Simulation summary

At the r2SCAN+U and HSE06 level, FeVO4·H2O (P-1, no. 2) shows a highest polar longitudinal frequency of 3585 cm-1. According to r2SCAN and HSE06, MgEuH4 (Cmc21, no. 36) has a highest polar longitudinal frequency of 1436 cm-1. According to r2SCAN+U and HSE06, CrFeCu2O4 (P-3m1, no. 164) has a highest polar longitudinal frequency of 750 cm-1. According to r2SCAN+U and HSE06, V3CrZn2O8 (R-3, no. 148) has a highest polar longitudinal frequency of 712 cm-1.